Calculated properties

Ti2Co2Cu2GaAl in P-4m2 by SevenNet-l3i5 (machine-learned potential) (remark: doubtful: it relaxed to a cell whose proportions differ from the given one's by over 8%) -> incompressibility 148 GPa
V₂GaB in P6₃/mmc by DFT-LDA -> volume 11.9 Å³ per atom
ScPd2Ga4 in R-3m, +2% uniaxial strain along [11-20] by HSE12s -> volume 16.9 Å³ per atom
C₇H₈S in P2₁, at a pressure of 4 GPa by rMS-RPBEl (remark: doubtful) -> conduction-band effective mass 1.30 m0